Simulation summary

| Crystal | Space group | System | Theory | Result |
|---|---|---|---|---|
| CoNiCu$_{4}$(11$\bar{2}$0) surface | P3m1 | 6.2 Å film | DFT-r2SCAN | density of states within about 0.2 eV of the Fermi level 0.540 states/eV per atom; spin polarisation near the Fermi level -42.76 %; largest spin moment on one atom 2.060 μB |
| Pt$_{4}$Pd$_{4}$Bi(100) surface | I4/mmm | 16.9 Å film | DFT-HSE06 | density of states within about 0.2 eV of the Fermi level 0.674 states/eV per atom |